Computed values

According to r2SCAN+D4, MgCdZn$_{3}$S$_{5}$ (R3m, rhombohedral) (-2% (0001) biaxial strain) has an energy relative to the unstrained cell of 7.111 meV/atom and a mean in-plane stress, positive in tension of -2.767 GPa. At the PET-OMat-S (machine-learned potential) level, Ga$_{4}$Se$_{3}$S$_{5}$ (P1, triclinic) (-1.2% (001) biaxial strain) shows an energy relative to the unstrained cell of 1.354 meV/atom and a mean in-plane stress, positive in tension of -0.143 GPa. According to r2SCAN+SOC, LiScAlBiO$_{6}$ (R3, rhombohedral) (uniaxial strain ∥ [1$\bar{1}$00]: -3%) has an energy relative to the unstrained cell of 6.242 meV/atom and a uniaxial stress, positive in tension of -6.135 GPa. According to BEEF-vdW, Mg$_{2}$AgZn$_{2}$Hg (C2/m, monoclinic) (+2.25% (001) biaxial strain) (remark: doubtful) has an energy relative to the unstrained cell of 6.623 meV/atom. According to r²SCAN, BeMg$_{2}$Zn$_{2}$Te$_{5}$ (R3m, rhombohedral) (uniaxial strain ∥ [1$\bar{1}$00]: -2.4%) has an energy relative to the unstrained cell of 2.975 meV/atom and a uniaxial stress, positive in tension of -1.344 GPa. At the r2SCAN+D3(BJ) level, Mg3HgTe4 (P-43m) (-1.5% uniaxial strain along [001]) shows an energy relative to the unstrained cell of 0.490 meV/atom and a uniaxial stress, positive in tension of -0.318 GPa. At the PET-MAD-S 1.6 (machine-learned potential) level, Li$_{5}$HF$_{4}$ (R$\bar{3}$m, rhombohedral) (+3% (0001) biaxial strain, out-of-plane dimension fixed) shows an energy relative to the unstrained cell of 7.021 meV/atom and a mean in-plane stress, positive in tension of 4.397 GPa. According to LDA, TeO3 (R-3c) (-3% biaxial strain in the (0001) plane, other dimensions held) has an energy relative to the unstrained cell of 14.37 meV/atom and a mean in-plane stress, positive in tension of -7.434 GPa. At the PET-MAD-S 1.6 (machine-learned potential) level, NiPtCu$_{8}$ (P4/m, tetragonal) (+1.6% (001) biaxial strain) shows an energy relative to the unstrained cell of 2.735 meV/atom and a mean in-plane stress, positive in tension of 2.181 GPa. According to PBEsol, GaAl$_{2}$As$_{3}$ (I$\bar{4}$m2, tetragonal) (uniaxial strain ∥ [001]: +1%) has an energy relative to the unstrained cell of 0.519 meV/atom and a uniaxial stress, positive in tension of 0.755 GPa. At the PET-MAD-S 1.6 (machine-learned potential) level, GaAl$_{4}$AsSb$_{4}$ (R3m, rhombohedral) (+3% (0001) biaxial strain, out-of-plane dimension fixed) shows an energy relative to the unstrained cell of 18.84 meV/atom and a mean in-plane stress, positive in tension of 3.368 GPa. According to r2SCAN+D3(BJ), Cs2Pd2PtSe4 (Fmmm) (-0.75% biaxial strain in the (010) plane) has an energy relative to the unstrained cell of 0.385 meV/atom and a mean in-plane stress, positive in tension of -0.290 GPa. At the MACE-MPA-0 (machine-learned potential) level, Sc2FeRuIn2 (Amm2) (+1.2% uniaxial strain along [100]) shows an energy relative to the unstrained cell of 1.095 meV/atom and a uniaxial stress, positive in tension of 1.640 GPa. At the optB88-vdW level, HfSeTe (P3m1, trigonal) (+1% (0001) biaxial strain) shows an energy relative to the unstrained cell of 1.526 meV/atom and a mean in-plane stress, positive in tension of 1.016 GPa. According to PET-OMAD-S (machine-learned potential), B2 CoGa (Pm-3m) (-1% uniaxial strain along [001]) has an energy relative to the unstrained cell of 0.239 meV/atom and a uniaxial stress, positive in tension of -0.802 GPa. At the PET-OMat-S (machine-learned potential) level, GeO$_{2}$ (Ima2, orthorhombic) (uniaxial strain ∥ [100]: -2%) shows an energy relative to the unstrained cell of 1.006 meV/atom and a uniaxial stress, positive in tension of -0.755 GPa. According to MACE-MPA-0 (machine-learned potential), Cd$_{4}$BeTe$_{5}$ (R3m, rhombohedral) (under uniaxial strain of +2% in the [0001] direction, other dimensions fixed) has an energy relative to the unstrained cell of 3.050 meV/atom and a uniaxial stress, positive in tension of 1.431 GPa. At the mBEEF level, Pb2CdS2Se (Cm) (+1% biaxial strain in the (001) plane) shows an energy relative to the unstrained cell of 0.724 meV/atom and a mean in-plane stress, positive in tension of 0.494 GPa. At the HSE06 level, IrIn$_{2}$ (C2/m, monoclinic) (+3% (001) biaxial strain) (remark: doubtful) shows an energy relative to the unstrained cell of 15.52 meV/atom. At the PET-OMAD-S (machine-learned potential) level, KAuO$_{2}$ (Cmcm, orthorhombic) (-0.75% (001) biaxial strain) shows an energy relative to the unstrained cell of 0.411 meV/atom and a mean in-plane stress, positive in tension of -0.477 GPa. At the PET-MAD-S 1.6 (machine-learned potential) level, Al2Se5 (I4/m) (-2% uniaxial strain along [100]) shows an energy relative to the unstrained cell of 1.689 meV/atom and a uniaxial stress, positive in tension of -1.074 GPa. At the EAM (force field) level, Pt$_{2}$AgAu (P2/m, monoclinic) (-1% (001) biaxial strain) shows an energy relative to the unstrained cell of 2.677 meV/atom and a mean in-plane stress, positive in tension of -2.808 GPa. At the r2SCAN+rVV10 level, YScIn2N4 (C2/m) (-1.2% biaxial strain in the (001) plane) shows an energy relative to the unstrained cell of 4.199 meV/atom and a mean in-plane stress, positive in tension of -4.499 GPa. According to MACE-MPA-0 (machine-learned potential), In$_{4}$SnO$_{8}$ (C2/m, monoclinic) (under uniaxial strain of -2.4% in the [001] direction, other dimensions fixed) has an energy relative to the unstrained cell of 4.974 meV/atom and a uniaxial stress, positive in tension of -4.417 GPa.